Task: estimate the r2SCAN+rVV10 result for hexagonal Bi₂Ge₂Te₅.
Answer: quadrupole coupling size (Ge) 1.09 MHz and highest NQR line (Ge) 0.182 MHz

Task: estimate the r2SCAN+rVV10 result for Y₅BiTe₅ in C2/m, monoclinic.
Answer: elastic constant (C46) -0.4 GPa

Q: What does r2SCAN shifted to the HSE06 gap give for KAuH₃ in I4/mmm, tetragonal?
A: The calculated onset above band gap is 0.03 eV, the onset of direct absorption at 10 per μm is 2.56 eV, the direct absorption at 589 nm is 0.00 per μm and the efficiency of an ideal solar cell 0.5 μm thick by direct absorption is 12.4 %.

Q: What does r2SCAN + SOC give for Rb2Ca2BiP in P4mm?
A: The valence spin splitting is 0.00 meV, the conduction spin splitting is 0.00 meV and the conduction spin splitting coefficient α is 0.16 eV Å.

Q: What does r2SCAN+U give for barium cuprate in P3₁21, trigonal?
A: The mean Bader charge (Ba) is 1.54 e, the mean Bader charge (Cu) is 1.03 e and the mean Bader charge (O) is -1.29 e.

Task: estimate the r2SCAN+rVV10 result for osmium tetrachloride in Cmmm, orthorhombic.
Answer: electron mass (along a) 2.6 m_e, electron mass (along c) 4.0 m_e and electron mass (along b) 18 m_e

Q: What does DFT (r2SCAN) give for Rb₂CuV₂O₄(PO₄)₂ in P2₁/c, monoclinic?
A: The energy above hull is 0.0 meV/atom, the cohesive energy is 5.25 eV/atom and the density is 3.63 g/cm³.

Q: What does r2SCAN+rVV10 give for IrNb₃S₈ in C2/m, monoclinic?
A: The mean Bader charge (Ir) is 0.53 e, the mean Bader charge (Nb) is 1.88 e and the mean Bader charge (S) is -0.77 e.

Task: estimate the DFT (r2SCAN) result for Zr₄C₂BiS in P-6m2, hexagonal.
Answer: mean Bader charge (Zr) 1.70 e, mean Bader charge (C) -2.23 e, mean Bader charge (Bi) -0.95 e and mean Bader charge (S) -1.42 e

Task: estimate the DFT (r2SCAN) result for Au₃BiSb in P-1, triclinic.
Answer: states at the Fermi level 0.37 per eV per atom

Q: What does r2SCAN+rVV10 give for TlZnInBr₄ in P2₁/m, monoclinic?
A: The calculated band gap is 3.16 eV.

Q: What does DFT (r2SCAN) give for LaCoC₂ in Amm2, orthorhombic?
A: The field gradient Vzz (La) is -13.0 ×10²¹ V/m², the field gradient's asymmetry (La) is 0.14, the quadrupole coupling size (La) is 64.7 MHz, the highest NQR line (La) is 13.8 MHz, the field gradient Vzz (Co) is 10.6 ×10²¹ V/m² and the field gradient's asymmetry (Co) is 0.28.